First-principles data

Formula	Symmetry	System	Theory	Remark	Result
bulk HfF4	C2/c	etch reaction HfF4(s) + 4 HCOOH(g) → Hf(HCOO)4(g) + 4 HF(g)	RPBE//r2SCAN+rVV10	only r2SCAN+rVV10 has a lab check's verdict	total reaction energy per atom removed 2.19 eV
amorphous MoO<sub>3</sub> slab with a surface OH density of 4.1 per nm², modeling the native oxide on molybdenum	-	bis(dimethylamino)dimethylsilane adsorbed, 1.46 nm² supercell	rev-vdW-DF2//r2SCAN+rVV10	not checked against measurements; an electron probably moves on adsorption; one patch of a glass that a learned potential made; the adsorbed molecule is an ion	molecular adsorption energy, E(surface + molecule) − E(surface) − E(molecule) -0.96 eV
AlMe2Cl adsorbed on bare Ge(100), with buckled dimers (p(2×2))	-	molecularly adsorbed at 0.78 per nm²	rev-vdW-DF2//r2SCAN+rVV10	the same calculation in r2SCAN+rVV10 missed its lab check; at best metastable, as a reacted form is lower in r2SCAN+rVV10	adsorption energy relative to half a free dimethylaluminium chloride molecule, [AlMe2Cl]2 -0.64 eV
Cu substituting for W in amorphous W<sub>64</sub>B<sub>20</sub>N<sub>16</sub>	-	avg. over sites	PBEsol on r2SCAN geometries	not checked against measurements; a learned potential made the glass	formation energy of the substitutional atom, bulk Cu and W references 0.84 eV
Fd-3m diamond containing 1.4×10²¹ cm⁻³ of substitutional N (0.781% of all C sites)	-	neutral dopant in a 3m configuration, repeated periodically, cell clamped at the dopant-free r2SCAN lattice, SO coupling ignored	TASK on r2SCAN geometries	not checked against measurements	computed average minority-spin in-gap impurity band energy relative to the VBM 4.07 eV; computed lower edge of the minority-spin impurity band in the gap relative to the VBM 3.71 eV; computed upper edge of the minority-spin impurity band in the gap, measured from the valence band maximum 4.31 eV; occupancy of the minority-spin in-gap impurity band 0.0 %; degree of localisation on N of the minority-spin impurity band in the gap 17 %; total projected weight on N's neighbors of the in-gap impurity states in the minority spin channel 38 %
reactant complex of the gas-phase oxygen transfer Co(CO)3 + N2O → CoO(CO)3 + N2	-	multiplicity: doublet	PW6B95-D3(BJ)//ωB97X-D3(BJ)	not checked against measurements; spin-contaminated	H − H(separated reactants) at 298 K -20.8 kJ mol⁻¹
dissociation of adsorbed BHBr<sub>2</sub> into adsorbed BBr<sub>2</sub> and H on Mo(321)	-	-	rev-vdW-DF2	this method missed its lab check	activation energy from the adsorbed reactant 0.54 eV; transition-state level on the energy profile, with the gas-phase reactant as zero -2.31 eV
diamond cubic Si	-	C interstitial, charge +1, spin 1/2, about C2v symmetry, nucleus: Si with 4 Si at 2.35 to 2.36 Å, 7.02 Å from the atom with the most spin, mean of 4 alike	DD-PBE0 on HSE06 geometries	-	Voronoi spin population of the atom 0.007 electrons
amorphous In-Ga-Zn oxide (In:Ga:Zn = 1:1:4)	-	O atom (bonded to 1 In and 3 Zn; 2.80 Å from the defect) at an O vacancy holding one H (charge +1; as H on metal; the missing O was bonded to 1 In and 3 Zn; nearest metals Zn at 1.7 Å, Zn at 1.9 Å, In at 2.2 Å, Zn at 2.5 Å and Ga at 3.6 Å)	r2SCAN	such values missed their lab check; a learned potential made the glass	C_Q(¹⁷O) -1.29 MHz; EFG asymmetry parameter η 0.23
ion-pair production in the gas phase (e + AsO(OH)<sub>2</sub> → As(OH)<sub>2</sub>⁺ + O⁻ + e)	-	-	ωB97M-V//ωB97X-D3(BJ)	not checked against measurements	thermodynamic threshold (T = 0 K) 9.51 eV
single hydrogen atom at an oxygen vacancy site in amorphous In-Ga-Zn oxide, cation ratio In:Ga:Zn = 1:1:2	-	avg. of 4 sites, NN = 2 Ga + 1 Zn, ε<sub>F</sub> at CBM, vs. 1/2 O<sub>2</sub> and 1/2 H<sub>2</sub>	HSE06	a learned potential made the glass; not checked against measurements; some of its traps are shallow in r2SCAN, and may ionise in a larger cell	formation energy of the defect in the -1 charge state 4.57 eV
BPSG dielectric containing three boron and two phosphorus atoms per 14 silicon atoms (represented by Si<sub>28</sub>B<sub>6</sub>P<sub>4</sub>O<sub>75</sub>)	-	reaction B-O + H2O → B-OH + H-O of one molecule with one B-O bond, B–O scission at a site chosen as representative, 1.35 Å bond, target B bound to 3 O, leaving-group O shared by 1 B and 1 Si with a bridging angle of 142°	rev-vdW-DF2 on r2SCAN+rVV10 geometries	the same calculation in r2SCAN+rVV10 missed its lab check on reaction energies; the glass is a bond-switching model	net reaction energy E<sub>rxn</sub> (reference: molecule in vacuum and empty glass matrix, negative values favorable) -0.17 eV
gaseous IrCp(CO)(PH3)⁻	-	doublet, anion of: carbonyl(cyclopentadienyl)(phosphine)iridium	ωB97X-D3(BJ)	the ion is at best metastable	shortest central atom–ligand distance d(Ir–C) 1.825 Å; longest center-to-ligand Ir–C distance 2.869 Å; interatomic distance d(Ir-P) 2.179 Å; C–Ir–Cp(centroid) angle 137 deg; angle subtended at Ir by C and P 94 deg; angle subtended at Ir by the cyclopentadienyl ring centre and the P atom 129 deg
WSi<sub>2</sub>	No. 139	free-standing 0.91 nm thick (110) film, 4 atomic layers thick, [1-10] transport direction, T = 300 K	PBEsol on rescaled r2SCAN geometries	not checked against measurements	Sharvin conductance per unit width 6.83 G₀/nm; Sharvin conductance per unit area 0.583 ×10¹⁵ S/m²; per-area ballistic conductance ratio (G/A)/(G/A)_bulk 4.24; bulk-normalized conductivity (CRTA, same τ as bulk) 2.79
pristine Co(0001)	-	bis(cyclopentadienyl)cobalt adsorbed on a full inhibitor layer of (dimethylamino)trimethylsilane (bound by SiMe3(NMe2) → SiC5H14N* + ½ H2; 2.0 per nm²), less one molecule per cell,, 1.47 nm² supercell	optB88-vdW//r2SCAN+rVV10	not checked against measurements	molecular adsorption energy, E(surface + molecule) − E(surface) − E(molecule) -1.36 eV
the gas-phase reaction BiH2(iBu) → BiH + isobutane	-	-	ωB97M-V//PBE0-D3(BJ)	not checked against measurements; the products need a change of spin	ΔH^‡(298 K), single step 146.5 kJ mol⁻¹; Gibbs activation energy of the one-step reaction at 298 K and 1 bar 147 kJ mol⁻¹; Gibbs activation energy of the one-step reaction at 500 K and 1 bar 146 kJ mol⁻¹; Gibbs activation energy of the one-step reaction at 700 K and 1 bar 146 kJ mol⁻¹